| Formula | Symmetry | System | Method | Remark | E_form [eV] |
|---|---|---|---|---|---|
| Hg2SiS4 | I-4 | neutral S vacancy, 35-atom cell, from the pure elements | DFT (PBEsol) | - | 1.82 |
| tetragonal Ba1 Nb2 O6 Ti2 | P4/mmm, No. 123 | V_Ti⁰, 33-atom supercell, referenced to the pure elements | r2SCAN+D3(BJ)-ATM | - | 4.63 |
| cubic Co1 Ge1 Ni1 Zn1 | F-43m, No. 216 | V_Zn⁰, 32-atom supercell, referenced to the pure elements | r2SCAN+rVV10 | doubtful: it includes the strain energy of another functional's geometry | 0.86 |
| monoclinic Cu9 Mg2 Sc1 | C2/m, No. 12 | V_Mg⁰, 36-atom supercell, referenced to the pure elements | r2SCAN meta-GGA | - | 1.78 |
| monoclinic As1 Ga6 P4 Sb1 | Pm, No. 6 | P_Ga⁰ (site 1 of 6), 24-atom supercell, referenced to the pure elements | r2SCAN+D4+SOC | doubtful | 2.78 |
| orthorhombic Cu1 K2 P1 | Cmcm, No. 63 | V_P⁰, 32-atom supercell, referenced to the pure elements | r2SCAN meta-GGA | - | 4.04 |
| tetragonal Au1 Y2 Zn1 | P4/mmm, No. 123 | Y_Zn⁰, 32-atom supercell, referenced to the pure elements | r2SCAN meta-GGA | - | 2.26 |
| tetragonal cadmium tin arsenide | P-4m2, No. 115 | As_Sn⁰, 32-atom supercell, referenced to the pure elements | optB86b-vdW | doubtful: it includes the strain energy of another functional's geometry | 1.03 |